{"compound": "MgB2Se4", "space_group": "I4/m", "method": "DFT-PBEsol", "elastic stiffness coefficient c33 [GPa]": 142.6, "elastic stiffness coefficient c44 [GPa]": 13.89, "frequency of the highest optical mode at Γ in the computed cell [cm-1]": 706.2, "Poisson's ratio (Voigt–Reuss–Hill average)": 0.237, "longitudinal acoustic velocity (polycrystalline average) [km s⁻¹]": 3.849, "v_t (polycrystal) [km s⁻¹]": 2.260}
{"compound": "Al₂AgCu₅", "space_group": "P4/mmm", "method": "DFT-PBEsol", "elastic stiffness coefficient c33 [GPa]": 159.2, "elastic stiffness coefficient c44 [GPa]": 85.58, "Poisson's ratio (Voigt–Reuss–Hill average)": 0.364, "longitudinal acoustic velocity (polycrystalline average) [km s⁻¹]": 5.095, "v_t (polycrystal) [km s⁻¹]": 2.356, "elastic Debye temperature θ_D [K]": 338.5}